compound & space group & case & method & result \\
\hline
PdNi2Sn & P4/mmm & - & r2SCAN+rVV10 & heat of formation -0.24 eV/atom \\
Y-Pd-Al compound YPd$_{5}$Al$_{2}$ & #139 & (100) face, d$_{slab}$ = 6.1 Å & DFT-r2SCAN & mean NN distance 2.599 Å; geometric slab thickness excluding atomic radii 4.269 Å; shortest nearest-neighbor distance 2.478 Å \\